Calculated properties

| Compound | Space group | Functional | Nearest neighbours (Cr–O) [Å] | Nearest neighbours (Ag–O) [Å] |
|---|---|---|---|---|
| Ag₂CrO₄ | I4̄2m | DFT-r2SCAN | 1.66 | 2.28 |